First-principles data

With PBEsol on r2SCAN geometries, we obtain for one impact of a neutral 25 eV Cl atom on single-layer MoS2 (0° incidence along the surface normal, b = 1.44 Å and b = 1.89 Å for two top-layer S atoms, T_s = 0 K) (remark: not checked against measurements; a longer run might end differently; one trajectory, not a mean) a lasting energy change of the relaxed slab holding the Cl and whatever left it, at rest, relative to the untouched slab and the free projectile of -1.02 eV. Calculations on one impact of a neutral 25 eV Xe atom on Si(100)-2×1 fully covered by Br-Si-Si-Br dimers (θ = 0°, impact point 0.1 Å from the uppermost Si atom, impact parameter 0.77 Å to an Br at +2.1 Å and 0.10 Å to an Si at 0 Å relative to the top, T_s = 0 K) with DFT-r2SCAN (remark: not checked against measurements; one trajectory, not a mean) yield a lasting change in total energy on going from the undisturbed target and free incident particle to the relaxed target plus any departed particles at rest of 5.91 eV.